Computed values

We ran HSE06 (relaxed in HSE06) on V_O in amorphous In-Ga-Zn-O (In:Ga:Zn = 4:1:1 at. ratio) (remark: a learned potential made the glass; probably too shallow; leaves out levels buried in the valence band; some of its traps are shallow in r2SCAN, and may ionise in a larger cell) and found that its site-to-site standard deviation of the filled Kohn-Sham defect level, q = 0 is 0.28 eV.

When H interstitial in an amorphous In-Zn mixed oxide (In:Zn = 1:5 by moles of metal) is calculated with HISS (remark: a learned potential made the glass; not checked against measurements; leaves out levels buried in the valence band; some of its traps are shallow in r2SCAN, and may ionise in a larger cell), the standard deviation over sites of the filled Kohn-Sham defect level (charge -1, as a hydroxyl beside two trapped electrons) is 0.46 eV.

When interstitial H in amorphous In-Ga-Zn oxide (In:Ga:Zn = 4:2:3) is calculated with HSE06 (remark: a learned potential made the glass; not checked against measurements; leaves out levels buried in the valence band; some of its traps are shallow in r2SCAN, and may ionise in a larger cell), the standard deviation over sites of the filled Kohn-Sham defect level (charge -1, as a hydroxyl beside two trapped electrons) is 0.44 eV.

We ran DD-PBE0 on an O vacancy in amorphous In-Ga-Zn oxide (In:Ga:Zn = 1:1:2) (remark: a learned potential made the glass; may be too deep; leaves out levels buried in the valence band; some of its traps are shallow in r2SCAN, and may ionise in a larger cell) and found that its site-to-site standard deviation of the filled Kohn-Sham defect level, q = 0 is 0.36 eV.

We ran HSE06 on V_O filled by one H in low-density amorphous InGaZnO₄ (mass density 5.24 g/cm³) (remark: a learned potential made the glass; not checked against measurements; leaves out levels buried in the valence band; some of its traps are shallow in r2SCAN, and may ionise in a larger cell) and found that its site-to-site standard deviation of the filled Kohn-Sham defect level, q = -1 is 0.38 eV.

When interstitial hydrogen in amorphous indium gallium zinc oxide (In:Ga:Zn = 1:3:6) is calculated with DD-PBE0 (remark: a learned potential made the glass; not checked against measurements; leaves out levels buried in the valence band; some of its traps are shallow in r2SCAN, and may ionise in a larger cell), the standard deviation over sites of the filled Kohn-Sham defect level (charge -1, as a hydroxyl beside two trapped electrons) is 0.50 eV.

We ran HSE06 on an O vacancy holding one H in amorphous In-Ga oxide (In:Ga = 1:2) (remark: a learned potential made the glass; not checked against measurements; leaves out levels buried in the valence band; some of its traps are shallow in r2SCAN, and may ionise in a larger cell) and found that its site-to-site standard deviation of the filled Kohn-Sham defect level, q = -1 is 0.28 eV.

We ran DD-PBE0 on oxygen vacancy in amorphous Ga–Zn–O (Ga:Zn = 1:1) (remark: a learned potential made the glass; may be too deep; leaves out levels buried in the valence band) and found that its site-to-site standard deviation of the filled Kohn-Sham defect level, q = 0 is 0.37 eV.